TiCo6Ge6 in No. 191 by r²SCAN => Co NQCC (absolute value) 17.8 MHz, position of the highest-frequency peak in the cobalt NQR spectrum 3.71 MHz